DFT results

Compound, Space group, Case, Method, Remark, Result, lab value
Mg4TeSe3, R3m, -, QSGW, -, minimum direct band gap (QSGW) 3.92 eV, -
8H-silicon carbide, P63mc, substitutional vanadium on the Si site, "the study of a defect (r2SCAN, against HSE06's band edges)", -, "defect formation energy (DFE) with EF at the center of the band gap, under defect-favoring growth conditions 2.55 eV", -
BaS3Sn, Pnma, -, HSE06+D3, -, total magnetic moment per atom 0.0 μ_B/atom, -
cubic dicalcium silicide, -, -, r2SCAN, -, density 1.96 g cm⁻³; signed distance to the hull of all other phases (positive above) -43 meV atom⁻¹; E_coh 3.49 eV atom⁻¹, "Ca2Si (PbCl2 type, Pnma): density = 2.17 g/cm³"
Cs4RhO5, I4, -, r2SCAN, -, enthalpy of formation -1.2 eV atom⁻¹, -
Rb24La7MoSb16O48, P-3m1, -, r2SCAN, the magnetic order is undecided, total magnetic moment per atom 0.0 μ_B/atom, -
Hg6Tl, R-3, -, r2SCAN+rVV10, -, average surface energy of the equilibrium crystal shape 0.444 J/m^2; relative area of the most exposed facet family in the Wulff construction 37 %; equilibrium morphology flatness 1; elongation ratio of the Wulff shape 1.04; particle sphericity from the Wulff construction 0.96; E_f of a 5 nm nanoparticle 0.062 eV atom⁻¹, -
ScIn28Ga3O48, P-1, -, G0W0 with spin-orbit coupling, -, calculated band gap Eg 3.1 eV, -
MgNb2O6, Pbcn, -, r2SCAN+rVV10, -, shear modulus μ 77 GPa; elastic modulus 199 GPa, -
Zn2V4O9, C2/c, (10-2) surface, r2SCAN+U+rVV10, -, surface formation energy 1.2 J/m^2, -
CSiTa3, Cmcm, (130) surface plane, the study of adsorption in HSE06 (starting from r2SCAN's structures), -, E_ads(H) from HSE06 -0.881 eV, -
AsN9, P21/c, -, r2SCAN, -, K0 8 GPa, -